1. MgMnAu₂ (space group P4/mmm, No. 123): r²SCAN average atomic basin volume of magnesium from Bader analysis 5.5 Å^3, average atomic basin volume of manganese from Bader analysis 11.8 Å^3, average atomic basin volume of gold from Bader analysis 25.1 Å^3